- Mg3BeS4 (I-42m), temperature: 300: HSE06 lattice thermal conductivity along c at 300 K by the Boltzmann equation in HSE06 21.88 W/(m K)
- barium metasilicate (10-1) (No. 15): r2SCAN ionization energy 6.01 eV
- Ra2TiO4 (11-1) (No. 14): r2SCAN surface energy 0.68 J/m2
- Ga5As5H5I2BrCl2 (Pmn21): r2SCAN with independent particles and HSE06's gap spread of the onset of absorption between polarisations 0.99 eV, electronic permittivity by independent particles 5.32, limiting solar efficiency of a film 500 nm thick 8.0 %, absorption coefficient at 589 nm 0.00 per μm